{"compound": "sodalite-type Ca4Al6O12Te", "method": "r²SCAN", "dominant Raman mode frequency [cm⁻¹]": 143, "strongest Raman peak area as % of total spectral area": 38, "differential Raman cross section per unit volume of the strongest line [×10⁻⁹ per cm per sr]": 62, "Raman scattering efficiency dS/dΩ summed over all modes [×10⁻⁹ per cm per sr]": 170, "average high-frequency dielectric constant ε∞": 2.88}
{"compound": "austinite (calcium zinc arsenate hydroxide)", "method": "r²SCAN", "dominant Raman mode frequency [cm⁻¹]": 816, "strongest Raman peak area as % of total spectral area": 32, "differential Raman cross section per unit volume of the strongest line [×10⁻⁹ per cm per sr]": 170, "Raman scattering efficiency dS/dΩ summed over all modes [×10⁻⁹ per cm per sr]": 540, "average high-frequency dielectric constant ε∞": 3.25}
{"compound": "Y3AlO6", "space_group": "Cmc2_1, No. 36", "method": "r²SCAN", "dominant Raman mode frequency [cm⁻¹]": 447, "strongest Raman peak area as % of total spectral area": 10, "differential Raman cross section per unit volume of the strongest line [×10⁻⁹ per cm per sr]": 16, "Raman scattering efficiency dS/dΩ summed over all modes [×10⁻⁹ per cm per sr]": 160, "average high-frequency dielectric constant ε∞": 3.68}
{"compound": "Ta3Sb(PO4)6", "space_group": "R3, No. 146", "method": "r²SCAN", "dominant Raman mode frequency [cm⁻¹]": 1250, "strongest Raman peak area as % of total spectral area": 36, "differential Raman cross section per unit volume of the strongest line [×10⁻⁹ per cm per sr]": 360, "Raman scattering efficiency dS/dΩ summed over all modes [×10⁻⁹ per cm per sr]": 1000, "average high-frequency dielectric constant ε∞": 3.23}
{"compound": "luzonite-type Ga3AlAs4", "method": "r²SCAN", "dominant Raman mode frequency [cm⁻¹]": 257, "strongest Raman peak area as % of total spectral area": 71, "differential Raman cross section per unit volume of the strongest line [×10⁻⁹ per cm per sr]": 2300, "Raman scattering efficiency dS/dΩ summed over all modes [×10⁻⁹ per cm per sr]": 3300, "average high-frequency dielectric constant ε∞": 10.61}
{"compound": "BaGaAlO4", "space_group": "C2, No. 5", "method": "r²SCAN", "dominant Raman mode frequency [cm⁻¹]": 450, "strongest Raman peak area as % of total spectral area": 26, "differential Raman cross section per unit volume of the strongest line [×10⁻⁹ per cm per sr]": 43, "Raman scattering efficiency dS/dΩ summed over all modes [×10⁻⁹ per cm per sr]": 170, "average high-frequency dielectric constant ε∞": 3.03}
{"compound": "rhombohedral cesium germanium bromide", "method": "r2SCAN+rVV10 and r2SCAN", "dominant Raman mode frequency [cm⁻¹]": 131, "strongest Raman peak area as % of total spectral area": 73, "differential Raman cross section per unit volume of the strongest line [×10⁻⁹ per cm per sr]": 36000, "Raman scattering efficiency dS/dΩ summed over all modes [×10⁻⁹ per cm per sr]": 49000, "average high-frequency dielectric constant ε∞": 5.07}
{"compound": "tetragonal barium tungstate", "method": "r²SCAN", "dominant Raman mode frequency [cm⁻¹]": 938, "strongest Raman peak area as % of total spectral area": 34, "differential Raman cross section per unit volume of the strongest line [×10⁻⁹ per cm per sr]": 200, "Raman scattering efficiency dS/dΩ summed over all modes [×10⁻⁹ per cm per sr]": 570, "average high-frequency dielectric constant ε∞": 3.27}
{"compound": "ZnAlBS4", "space_group": "I-4", "method": "r²SCAN", "dominant Raman mode frequency [cm⁻¹]": 245, "strongest Raman peak area as % of total spectral area": 55, "differential Raman cross section per unit volume of the strongest line [×10⁻⁹ per cm per sr]": 340, "Raman scattering efficiency dS/dΩ summed over all modes [×10⁻⁹ per cm per sr]": 610, "average high-frequency dielectric constant ε∞": 5.15}
{"compound": "BaSr3Sb2O", "space_group": "I4mm", "method": "r2SCAN+rVV10 and r2SCAN", "dominant Raman mode frequency [cm⁻¹]": 87, "strongest Raman peak area as % of total spectral area": 22, "differential Raman cross section per unit volume of the strongest line [×10⁻⁹ per cm per sr]": 330, "Raman scattering efficiency dS/dΩ summed over all modes [×10⁻⁹ per cm per sr]": 1500, "average high-frequency dielectric constant ε∞": 7.38}
{"compound": "NaBrO3", "space_group": "P213", "method": "r²SCAN", "dominant Raman mode frequency [cm⁻¹]": 803, "strongest Raman peak area as % of total spectral area": 41, "differential Raman cross section per unit volume of the strongest line [×10⁻⁹ per cm per sr]": 400, "Raman scattering efficiency dS/dΩ summed over all modes [×10⁻⁹ per cm per sr]": 990, "average high-frequency dielectric constant ε∞": 2.67}
{"compound": "Mg2ZnP2", "space_group": "P3m1, No. 156", "method": "r²SCAN", "dominant Raman mode frequency [cm⁻¹]": 279, "strongest Raman peak area as % of total spectral area": 62, "differential Raman cross section per unit volume of the strongest line [×10⁻⁹ per cm per sr]": 2400, "Raman scattering efficiency dS/dΩ summed over all modes [×10⁻⁹ per cm per sr]": 3800, "average high-frequency dielectric constant ε∞": 9.30}